Calculated properties

orthorhombic Mg<sub>2</sub>HfV<sub>2</sub>O<sub>6</sub> (magnesium hafnium vanadium oxide) in Pnma by r2SCAN+U => ρ 5.96 g/cc, energy relative to the most stable decomposition products 74 meV/atom
cubic Sb<sub>4</sub>SiSe<sub>4</sub>S<sub>4</sub> in F-43m by r2SCAN+U => ρ 4.58 g/cc, energy relative to the most stable decomposition products 44 meV/atom